- cubic PtBe₅ (F4̄3m, #216): r²SCAN calculated density 7.53 g/cm^3, energy of cohesion 4.60 eV atom⁻¹
- trigonal Th₂IrCl₂ (P3̄m1, #164): r2SCAN+rVV10 calculated density 8.59 g/cm^3, energy relative to competing phases -30 meV/atom, energy of cohesion 6.37 eV atom⁻¹, DOS(E_F) 0.58 per eV per atom
- triclinic Li₄Mo₅O₁₀ (P1̄, #2): r2SCAN+U calculated density 5.40 g/cm^3, energy relative to competing phases 44 meV/atom
- NaAuF4 (I4/mcm): GGA-PBE calculated density 5.46 g/cm^3, energy relative to competing phases -80 meV/atom, energy of cohesion 3.20 eV atom⁻¹ [measured: density 5.88 g/cm³ (KBrF4 type, powder, X-ray density)]
- NiO2 (R-3m): r²SCAN calculated density 4.89 g/cm^3, energy of cohesion 4.33 eV atom⁻¹
- monoclinic (BrF₅)(ClF₅) (Cm, #8): r2SCAN+rVV10 calculated density 3.05 g/cm^3, energy relative to competing phases 6 meV/atom, energy of cohesion 1.85 eV atom⁻¹
- tavorite-type basic ferric sulfate (C2/c, #15): r²SCAN calculated density 3.21 g/cm^3, energy relative to competing phases -11 meV/atom, energy of cohesion 4.47 eV atom⁻¹
- orthorhombic Zn₃Sn₂ON₄ (Cmc2₁, #36): r²SCAN calculated density 6.36 g/cm^3, energy relative to competing phases 36 meV/atom, energy of cohesion 3.66 eV atom⁻¹, DOS(E_F) 0.02 per eV per atom
- tetragonal K₂UGeO₆ (P4₂/m, #84): r2SCAN+rVV10 calculated density 5.04 g/cm^3, energy relative to competing phases -9 meV/atom, energy of cohesion 5.50 eV atom⁻¹
- monoclinic CuPt₃AuS₄ (P2₁, #4): GGA-PBEsol calculated density 10.46 g/cm^3, DOS(E_F) 0.04 per eV per atom
- tetragonal WOI₃ (P4₂/mnm, #136): r2SCAN+rVV10 calculated density 6.39 g/cm^3, energy relative to competing phases -32 meV/atom, energy of cohesion 3.89 eV atom⁻¹
- orthorhombic Nb₃Zn₄Al₃ (Cmmm, #65): r²SCAN calculated density 6.69 g/cm^3, energy of cohesion 3.92 eV atom⁻¹, DOS(E_F) 0.30 per eV per atom
- tetragonal Cs₃TaO₄ (I4̄2m, #121): r²SCAN calculated density 5.14 g/cm^3, energy of cohesion 5.06 eV atom⁻¹
- orthorhombic TiFeGe (Pnma, #62), spin-unpolarized: r²SCAN calculated density 7.13 g/cm^3, energy of cohesion 4.79 eV atom⁻¹, DOS(E_F) 0.141 per eV per atom
- Cs3NiO4 (I-42m): r²SCAN calculated density 4.76 g/cm^3, energy of cohesion 3.37 eV atom⁻¹
- Gd2MgNi2 (P4/mbm): r²SCAN calculated density 7.40 g/cm^3, DOS(E_F) 0.72 per eV per atom
- Sc5OsSn3 (P63/mcm): r²SCAN calculated density 6.47 g/cm^3, energy relative to competing phases 43 meV/atom, energy of cohesion 4.87 eV atom⁻¹, DOS(E_F) 0.52 per eV per atom
- cubic NbCo₂Zn (Fm3̄m, #225): r2SCAN+rVV10 calculated density 8.91 g/cm^3, energy relative to competing phases -64 meV/atom, energy of cohesion 4.79 eV atom⁻¹, DOS(E_F) 0.29 per eV per atom
- FePd (Cmmm): r²SCAN calculated density 9.81 g/cm^3, energy relative to competing phases 19 meV/atom, energy of cohesion 4.48 eV atom⁻¹, DOS(E_F) 0.67 per eV per atom
- orthorhombic Mn₃AsS₂ (Cmcm, #63): r²SCAN calculated density 4.87 g/cm^3, energy relative to competing phases 114 meV/atom, energy of cohesion 3.86 eV atom⁻¹, DOS(E_F) 0.33 per eV per atom
- MgMnO₃ ilmenite: r²SCAN calculated density 4.39 g/cm^3, energy relative to competing phases -12 meV/atom, energy of cohesion 5.15 eV atom⁻¹
- rhombohedral sodium tantalate (R3̄, #148): r²SCAN calculated density 6.53 g/cm^3, energy relative to competing phases 28 meV/atom, energy of cohesion 6.38 eV atom⁻¹ [measured: NaTaO3 (perovskite type, Pnma): density 7.119 g/cm³ (X-ray cell volume)]
- monoclinic TaWNi₂B₂ (P2₁/m, #11): r²SCAN calculated density 13.26 g/cm^3, energy relative to competing phases 14 meV/atom, energy of cohesion 6.79 eV atom⁻¹, DOS(E_F) 0.50 per eV per atom
- monoclinic Ca₂AuBi (P2₁/m, #11): r2SCAN+rVV10 calculated density 7.21 g/cm^3, energy relative to competing phases 10 meV/atom, energy of cohesion 3.65 eV atom⁻¹
- cubic RbPtCrF₆ (F4̄3m, #216): r²SCAN calculated density 5.27 g/cm^3, energy of cohesion 4.03 eV atom⁻¹
- monoclinic KMn₂O(BO₃) (C2, #5): r2SCAN+U calculated density 2.98 g/cm^3, energy relative to competing phases 107 meV/atom
- tetragonal BaAs (P4₁2₁2, #92): GGA-PBE calculated density 4.63 g/cm^3, energy of cohesion 3.48 eV atom⁻¹
- trigonal Co₂AlSi₂ (P3̄m1, #164): r²SCAN calculated density 5.55 g/cm^3, energy of cohesion 4.93 eV atom⁻¹, DOS(E_F) 0.28 per eV per atom
- layered alpha-lithium aluminate: r²SCAN calculated density 3.43 g/cm^3, energy relative to competing phases -86 meV/atom [measured: density 3.4 g/cm³ (α, theoretical density)]
- monoclinic La₂NiVO₆ (P2₁/c, #14): r2SCAN+U calculated density 6.72 g/cm^3, energy relative to competing phases 1 meV/atom
- cubic beryllium carbonate (P2₁3, #198): r²SCAN calculated density 1.48 g/cm^3, energy relative to competing phases 146 meV/atom, energy of cohesion 5.90 eV atom⁻¹
- monoclinic Mn₃CoP₄ (Pm, #6): r²SCAN calculated density 5.97 g/cm^3, energy relative to competing phases 24 meV/atom, energy of cohesion 4.04 eV atom⁻¹, DOS(E_F) 0.23 per eV per atom